Within MACE-MPA-0 (machine-learned potential), ordered PbGe0.5Si0.5 in R3m, no. 160 is found to have a V/N of 29.5 Å³ per atom.

KMnSe2O8 in P-1 was studied in PBE+U, where its formation enthalpy equals -1.52 eV atom⁻¹.

AlSb (aluminum antimonide) (+3% biaxial strain parallel to (001)) was studied in DFT (LDA), where its computed energy gap equals 0.71 eV. Experiment gives unstrained AlSb (sphalerite, F-43m) a band gap of 1.6 eV (298 K).

Within DFT (PBE), CdSnN2 in P-4m2 is found to have a min. optical phonon freq. at Γ (imag. as negative) of 94.88 cm-1.

SbB5N6 in Amm2, no. 38 was studied in GFN1-xTB (tight binding), where its V/N equals 10.5 Å³ per atom.

Within PW91, ordered Ta0.5Nb0.5W in F-43m, no. 216 (under 3 GPa pressure) is found to have a V/N of 16.7 Å³ per atom.

Zr3SiO8 in P-43m, no. 215 (uniaxial [110] strain of +2.4%) was studied in DFT (r2SCAN), where its E_strain equals 4.701 meV/atom and its tension-positive uniaxial stress equals 5.887 GPa.

IrCoNi2Si8 in Cm, no. 8 was studied in AM05 (remark: doubtful: it includes the strain energy of another functional's geometry), where its formation enthalpy equals -0.55 eV atom⁻¹.